Computed values

Crystal & Theory & Temperature position of the DLTS peak [K] \\
\hline
Ga30In6N36 doped with calcium & HSE06 level and multiphonon plus radiative capture, with detailed balance & 261 \\
Be in AlN & HSE06 level and multiphonon plus radiative capture, with detailed balance & 395 \\
Hg in GaN & HSE06 level and multiphonon plus radiative capture, with detailed balance & 562 \\
Al21Ga9In6N36 doped with carbon & HSE06 level and multiphonon plus radiative capture, with detailed balance & 689 \\
Be–P in Al8Ga27In1N36 & HSE06 level and multiphonon plus radiative capture, with detailed balance & 583 \\
C–Si complex in Al24Ga12N36 & HSE06 level and multiphonon plus radiative capture, with detailed balance & 356 \\
Zn–P complex in Ga30In6N36 & HSE06 level and multiphonon plus radiative capture, with detailed balance & 487 \\
Al8Ga28N36 doped with beryllium & HSE06 level and multiphonon plus radiative capture, with detailed balance & 239 \\
Sr–O complex in Al6Ga30N36 & HSE06 level and multiphonon plus radiative capture, with detailed balance & 313 \\
Al6Ga30N36 doped with barium & HSE06 level and multiphonon plus radiative capture, with detailed balance & 720 \\
Ba in Al16Ga20N36 & HSE06 level and multiphonon plus radiative capture, with detailed balance & 786 \\
Al2Ga34N36 doped with mercury & HSE06 level and multiphonon plus radiative capture, with detailed balance & 605 \\
Al24Ga12N36 doped with magnesium & HSE06 level and multiphonon plus radiative capture, with detailed balance & 227 \\
Al12Ga24N36 doped with barium & HSE06 level and multiphonon plus radiative capture, with detailed balance & 720 \\